We ran LDA on an ultrathin sheet of α-TiCl3 (2 layers) and found that its work function is 5.32 eV.

When neutral zirconium on the zinc site (ZrZn) in Zr4ZnGa [P4/mcc] (24-atom cell, from the pure elements) is calculated with PET-OMat-S (machine-learned potential), the defect formation energy is 1.08 eV.

We ran PET-OMat-S (machine-learned potential) on CoPdNi3 [Cm] (remark: without LO-TO splitting) and found that its top optical phonon is 256 cm-1.

When the (110) surface of Nb2O3 [C2/c] (8.8 Å film) is calculated with HISS+SOC, the calculated band gap is 0.00 eV.